Task: estimate the DFT (r2SCAN) result for tetragonal Ba2Ag2CoO2Se2(100) surface in I4/mmm (8.1-Å-thick slab) (remark: doubtful: the cell isn't fully relaxed).
Answer: workfunction 3.74 eV

Task: estimate the MS0 result for Sb substituting for S in In2S3 in R-3c (1 in 24).
Answer: total magnetization of the cell 1 μB and largest on-site spin moment 0.232 μB

Q: What does DFT (r2SCAN) give for tetragonal W8Cr(100) surface in I4/mmm (9.4-Å-thick slab)?
A: The surface energy is 4.16 J m⁻².

Q: What does DFT (r2SCAN) give for monoclinic MnFe2C in P21/c (remark: doubtful: it includes the strain energy of another functional's geometry)?
A: The ΔH_mix relative to Mn3C (Pnma) and Fe3C (Pnma) is 60.24 meV/atom.

Task: estimate the PBEsol+DMFT result for triclinic MoOICl3 in P1.
Answer: largest local d moment surviving at long times in the paramagnet 0.000 μB and maximum short-time (τ = 0) d-shell moment 1.681 μB

Task: estimate the r2SCAN+SOC result for the (10-10) surface of SrPd2Ga in P63/mmc (11.3 Å film).
Answer: density of electronic states g(E) within roughly 0.2 eV on either side of the Fermi level 0.523 states/eV per atom

Q: What does DFT (r2SCAN) give for tetragonal Rb2CuAuCl2Br4(100) surface in I4/mmm (14.8-Å-thick slab)?
A: The calculated bandgap is 0.72 eV.

Task: estimate the DFT (r2SCAN) result for rhombohedral Sr8RuIrO12 in R-3.
Answer: total magnetic moment per atom 0.14 μB per atom